SevenNet-0+D3(BJ) (machine-learned potential) predicts that monoclinic GeSiN2O [#8] has an energy relative to the ordered P21 structure of 1.188 meV per atom.

PBEsol gives tetragonal barium strontium hafnium oxide BaSrHf2O6 [#123] a V/N of 14.2 Å³/atom.

LDA gives rhombohedral vanadium tungsten nitride VW2N3 [#155] a unit-cell edge length a of 4.860 angstrom, a lattice constant c of 16.58 angstrom, a D_calc of 13.53 g/cc, a mean nearest-neighbour (NN) spacing of 2.107 angstrom, a min. V–1NN distance of 2.097 angstrom and a longest V–neighbour distance in the first coordination sphere of 2.110 angstrom.

RPBE predicts that orthorhombic zirconium vanadium cobalt silicide Zr2VCo3Si3 [#38] (lattice fixed to that of Zr2VRu3Si3) has a magnetic moment per atom of 0.16 Bohr magnetons per atom.

SevenNet-0 (machine-learned potential) predicts that Al6AsSb5 [P3m1] has a lowest optical phonon frequency at Γ (imaginary shown as negative) of 30.21 1/cm.

r2SCAN gives rhombohedral Ru2CB [#166] a density of states within about 0.2 eV of the Fermi energy of 0.433 states/eV per atom and an average vF of 4.837 10⁵ m/s.

PBE predicts that orthorhombic Ga3PAsSb [#44] has a calculated minimum direct band gap of 0.462 eV.

optB88-vdW gives tetragonal intermetallic RuAl2 [#139] ((001)-plane biaxial strain: -1%) a V/N of 14.1 Å³/atom.

PBEsol+D3(BJ) gives cubic intermetallic AuAgCd2 [#225] a density of states within about 0.2 eV of the Fermi energy of 0.255 states/eV per atom and an average vF of 14.53 10⁵ m/s.

PET-OMAD-S (machine-learned potential) predicts that MgZn3O4 [P3m1] (-2.4% biaxial strain in the (0001) plane) has an energy relative to the unstrained structure of 9.506 meV per atom and an average in-plane normal stress (+ tensile, − compressive) of -5.288 GPa.

PBE gives cubic Sn3SiC4 [#215] a calculated VBM–CBM gap of 1.70 eV.

HSE06@PBE gives monoclinic gallium aluminum phosphide Ga5AlP6 [#8] (shear strain of +0.75% between the [001] and [010] directions) a calculated VBM–CBM gap of 2.29 eV.